Simulation summary

r2SCAN+SOC predicts that the point defect Ta_In in A15 InNb3 (1 of 8 replaced) has a density of electronic states g(E) within roughly 0.4 eV on either side of the Fermi level of 1.117 states/eV per atom. LDA gives the point defect Se_Ir in IrO2 (iridium oxide) in P42/mnm, No. 136 (x_Se = 25%) a density of electronic states g(E) within roughly 0.4 eV on either side of the Fermi level of 0.458 states/eV per atom. r2SCAN predicts that W4Mo3CrC8 in Amm2 has a density of electronic states g(E) within roughly 0.4 eV on either side of the Fermi level of 0.199 states/eV per atom. SG4 predicts that the point defect Cl_C in W4Ti2CN5 in P3m1, No. 156 (1 of 4 replaced) (remark: doubtful: the cell may not be fully relaxed) has a density of electronic states g(E) within roughly 0.4 eV on either side of the Fermi level of 0.365 states/eV per atom. LDA gives In3AlP4 in R-3m a density of electronic states g(E) within roughly 0.4 eV on either side of the Fermi level of 0.450 states/eV per atom. vdW-DF-cx gives Pt16Zn2Si9 in P1, No. 1 (well-separated dopants) a density of electronic states g(E) within roughly 0.4 eV on either side of the Fermi level of 0.254 states/eV per atom. HSE06 gives Co substituting for Rh (site 2 of 2) in Rh4CuAl5 in P4/mmm (1 in 16) a density of electronic states g(E) within roughly 0.4 eV on either side of the Fermi level of 0.176 states/eV per atom. HISS gives the point defect Zn_In (site 1 of 3) in GaIn6Sb7 in C2/m, No. 12 (1 of 18 replaced) a density of electronic states g(E) within roughly 0.4 eV on either side of the Fermi level of 0.482 states/eV per atom.